## hydroxylated wurtzite ZnO(0001) with a bridging OH density of 5.6 × 10¹⁴ cm⁻², surface Zn atom (bonded to 4 O; 1.3 Å below the adsorbate-free surface's top heavy atom; one of 3 alike) beside reacted AlEt3 (split into C4H10Al (on O) and C2H5 (on Zn)), coverage 0.92 × 10¹⁴ cm⁻²
r2SCAN ΔSCF on r2SCAN+rVV10 geometries results
remark: its lab check passed, but had no case like this; the slab has an unscreened polarization field; the slab's own field lowers the top's lines by roughly 0.2 eV against the substrate's; other products may be lower
core-level Zn 2p3/2 binding-energy shift (relative to the substrate's own line): 0.38 eV
initial-state part of the Zn 2p3/2 shift (relative to the substrate's own line): 0.18 eV